{"formula": "N1 Ti2", "sg": "P42/mnm, tetragonal", "case": "potassium diffusion via vacancies, occupying the Ti lattice site, associated with a missing Ti atom", "xc": "optB86b-vdW on r2SCAN geometries", "remark": "the same calculation in r2SCAN missed its lab check", "E_a for diffusion at constant c_v [eV]": 1.47}
{"formula": "N1 Ta2", "sg": "P-31m, trigonal", "case": "cadmium diffusion via vacancies, occupying the Ta lattice site, associated with a missing Ta atom", "xc": "DFT (r2SCAN)", "remark": "this method missed its lab check", "E_a for diffusion at constant c_v [eV]": 3.51}
{"formula": "C1 N1 Ti2", "sg": "I41/amd, tetragonal", "case": "scandium diffusion via vacancies, ordered compound, not a random alloy, X_Ti–V_Ti pair (X = migrating atom)", "xc": "optB86b-vdW on r2SCAN geometries", "remark": "the same calculation in r2SCAN missed its lab check", "E_a for diffusion at constant c_v [eV]": 4.50}
{"formula": "C2 Si1 Ti3", "sg": "P63/mmc, hexagonal", "case": "cadmium diffusion via vacancies, occupying the Si lattice site, associated with a missing Si atom", "xc": "optB86b-vdW on r2SCAN geometries", "remark": "the same calculation in r2SCAN missed its lab check", "E_a for diffusion at constant c_v [eV]": 0.80}